{"compound": "Na2LiF3", "space_group": "C2/m", "method": "r2SCAN", "crystal density [g cm⁻³]": 2.83, "decomposition energy ΔEd (compound minus competing phases) [meV per atom]": 41, "cohesive energy (E_coh) [eV per atom]": 4.05}
{"compound": "CsAc2CuSe3S", "space_group": "Cmcm, no. 63", "method": "r2SCAN", "enthalpy of formation [eV per atom]": -1.85}
{"compound": "epsilon-VO(PO4)", "space_group": "Cc", "method": "at 0 K, r²SCAN", "largest linear electro-optic coefficient at constant strain [pm/V]": 10.64, "clamped Pockels figure of merit n³r maximised over direction [pm/V]": 88.8, "max. n³r^S/ε (ε parallel to the field) [pm/V]": 7.68}
{"compound": "Cs3Cu4Se4", "space_group": "Pm, no. 6", "method": "r²SCAN+rVV10", "crystal density [g cm⁻³]": 5.13, "cohesive energy (E_coh) [eV per atom]": 3.39, "Fermi-level density of states [per eV per atom]": 0.221}
{"compound": "MnP-type PdGe", "space_group": "Pnma", "system": "wavelength: 633, thickness: 10", "method": "PBEsol, for the best-conducting or the mean polarisation", "lowest plasmon energy for the most conductive or the average polarisation [eV]": 17.39}
{"compound": "Ba3BiN", "space_group": "R3m, no. 160", "method": "HSE06", "calculated lowest direct bandgap [eV]": 0.95}
{"compound": "MgInN", "space_group": "P4/nmm", "system": "compare: mixture", "method": "BEEF-vdW", "BEEF-vdW formation energy [eV per atom]": -0.340, "formation energy uncertainty from the BEEF-vdW ensemble [eV per atom]": 0.208, "spread in the energy relative to the mixture of competing phases [meV per atom]": 34, "proportion of ensemble members predicting it to be more stable than the competing-phase mixture [%]": 21}
{"compound": "Ag3CuI3Br", "space_group": "R3m, no. 160", "method": "HSE06", "calculated lowest direct bandgap [eV]": 2.32}
{"compound": "LuAlF6", "space_group": "R-3, no. 148", "method": "r2SCAN", "volume [Å³/atom]": 14.2}
{"compound": "Cs3LuSc2O6", "space_group": "Pna21, no. 33", "method": "r2SCAN", "crystal density [g cm⁻³]": 4.85, "decomposition energy ΔEd (compound minus competing phases) [meV per atom]": 8, "cohesive energy (E_coh) [eV per atom]": 5.52}
{"compound": "Sm2ThAlC", "space_group": "P4/mmm, no. 123", "method": "PBEsol, at 300 K with vibrations", "vibrationally corrected PBEsol equilibrium volume at 300 K [Å³/atom]": 24.65}
{"compound": "rock-salt LaN", "space_group": "Fm-3m, no. 225", "method": "r²SCAN+rVV10", "net magnetization [μB/atom]": 0.00}
{"compound": "NiTa2S5", "space_group": "Cmcm, no. 63", "method": "r²SCAN+rVV10", "charge-current spin polarization Pj (majority spin positive) [%]": 0.0, "root mean square Fermi velocity [10⁵ m/s]": 1.69, "minimum plasma energy ħω_p over all directions [eV]": 0.11, "ρλ figure of merit [10⁻¹⁶ Ω m²]": 250.5, "ρλ along the best axis [10⁻¹⁶ Ω m²]": 101.4, "ħω_p (max) [eV]": 0.98}
{"compound": "BaO4H2", "space_group": "Pccn, no. 56", "method": "HSE06", "calculated lowest direct bandgap [eV]": 5.47}
{"compound": "LiSi8", "space_group": "R3m, no. 160", "method": "r2SCAN", "volume [Å³/atom]": 18.4}
{"compound": "Th2GeON", "space_group": "I-4m2, no. 119", "method": "r2SCAN", "volume [Å³/atom]": 20.5}
{"compound": "CaAuCd2", "space_group": "Cmcm, no. 63", "method": "anisotropic Eliashberg theory in PBEsol", "anisotropic Eliashberg Tc [K]": 0.0}
{"compound": "pyrochlore Lu2Ge2O7", "space_group": "Fd-3m", "method": "r2SCAN", "crystal density [g cm⁻³]": 8.53, "decomposition energy ΔEd (compound minus competing phases) [meV per atom]": -41, "cohesive energy (E_coh) [eV per atom]": 6.14}
{"compound": "Li2CdSnS4", "space_group": "I-42m", "method": "r2SCAN", "static k value": 7.8}
{"compound": "Cs2AuOH", "space_group": "P21/m, no. 11", "method": "HSE06", "calculated band gap Eg [eV]": 3.10}
{"compound": "KMn2AsS", "space_group": "I4mm, no. 107", "method": "HSE06", "calculated band gap Eg [eV]": 1.61}
{"compound": "2H-LiNbSe2", "space_group": "P63/mmc, no. 194", "method": "r²SCAN+D4", "crystal density [g cm⁻³]": 5.94, "decomposition energy ΔEd (compound minus competing phases) [meV per atom]": -32}
{"compound": "Ba2(NO3)(OH)3", "space_group": "P-62m, no. 189", "method": "r²SCAN+rVV10", "crystal density [g cm⁻³]": 4.14, "decomposition energy ΔEd (compound minus competing phases) [meV per atom]": -10, "cohesive energy (E_coh) [eV per atom]": 4.49}
{"compound": "TiSiAs", "space_group": "P4/nmm, no. 129", "method": "PBEsol", "ρ(300 K) for 8 nm × 8 nm wire [micro-ohm cm]": 29.6}